Calculated properties

TaW$_3$ in Cmmm, (010) surface plane, t$_{film}$ = 4.5 Å by rev-vdW-DF2 (remark: doubtful: it includes the strain energy of another functional's geometry) => surface energy γ 3.32 J m-2
ordered Ba$_{0.5}$Ca$_{0.5}$F$_2$ in R$\bar{3}$m, (11$\bar{2}$0) surface plane, t$_{film}$ = 8.3 Å by GGA-PBEsol => surface energy γ 0.36 J m-2